Simulation summary

Compound; Case; Theory; Remark; Quadrupole coupling C_Q of ¹⁷O [MHz]
melt-quenched amorphous InGaZnO4 (quench rate 3 K/ps); "O atom (bonded to 4 In; 3.59 Å from the defect) at an O vacancy holding two H (charge +2; as one H on metal and a hydroxyl; the missing O was bonded to 1 In, 1 Ga and 2 Zn; nearest metals Ga at 1.9 Å, Zn at 2.1 Å, Zn at 2.5 Å, In at 2.6 Å and Ga at 3.5 Å)"; HSE06 on r2SCAN geometries; "such values missed their lab check; a learned potential made the glass; includes a lasting rearrangement of the glass"; 1.82